DFT results

## LuAl2 (space group Fd-3m), complex of one Al atom on an Lu site and one Lu vacancy
r2SCAN + transition-state theory with r2SCAN vibrations results
remark: this method missed its lab check on diffusion in compounds
log10 of the defect diffusion coefficient in cm²/s at 300 °C: -14.9

## atomic Ti adsorbed on the Si/Ti-terminated (001) facet of TiSi (structure type FeB), bulk-terminated, minimum-surface-energy termination
RPBE + transition-state theory with r2SCAN vibrations results
remark: the same calculation in r2SCAN missed its lab check on pure metals' adatoms; its lowest form is Ti on Si's site plus Si adatom; a lower path may exist; uses lower magnetic states in which it wasn't relaxed; this ideal face wouldn't be stable in equilibrium
log10 of the defect diffusion coefficient in cm²/s at 300 °C perpendicular to [010]: -21.4
decimal logarithm of the thickness-weighted surface mass diffusivity δD in cm³/s at 100 °C, across [010], in the stoichiometric crystal: -58.9
decimal logarithm of the thickness-weighted surface mass diffusivity δD in cm³/s at 300 °C, across [010], in the stoichiometric crystal: -41.4
decimal logarithm of the thickness-weighted surface mass diffusivity δD in cm³/s at 400 °C, across [010], in the stoichiometric crystal: -36.6

## AlZr (space group Cmcm), complex of one Al atom on an Zr site and one Zr vacancy
RPBE + transition-state theory with r2SCAN vibrations results
remark: the same calculation in r2SCAN missed its lab check on diffusion in compounds; its lowest form is Al vacancy plus 2 × Al on Zr's site
log₁₀ of the defect's own diffusivity parallel to a (cm²/s, not multiplied by defect concentration) at 300 °C: -16.8

## the Pd adatom on Si-terminated MnP-type PdSi(011), ideal cut, lowest-energy termination
PBEsol + transition-state theory with r2SCAN vibrations results
remark: the same calculation in r2SCAN missed its lab check on pure metals' adatoms; this ideal face wouldn't be stable in equilibrium
decimal logarithm of the defect diffusivity in cm²/s for surface migration along [100] at 300 °C: -9.1
log10 of the surface mass-transport diffusivity δD (cm³/s) at 100 °C along [100], stoichiometric crystal: -37.0
log10 of the surface mass-transport diffusivity δD (cm³/s) at 300 °C along [100], stoichiometric crystal: -27.3
log10 of the surface mass-transport diffusivity δD (cm³/s) at 400 °C along [100], stoichiometric crystal: -24.6